DFT results

Calculations on a 180° ferroelectric domain wall lying in the (10-10) plane of wurtzite ZnO (the zigzag inversion boundary IDB*, at -2% biaxial strain across the polar axis) with r2SCAN+rVV10 yield an average bond length of Zn in the domain interior of 1.954 Å, a d<sub>mean</sub>(Zn) at the domain wall of 1.950 Å and an average bond distance around Zn in the transition state of domain-wall migration of 1.944 Å.